| crystal | system | functional | widest Cl–W–O angle [degrees] |
|---|---|---|---|
| gaseous WCl5(OMe2) | name: pentachloro(dimethyl ether)tungsten | ωB97X-D3(BJ) | 179 |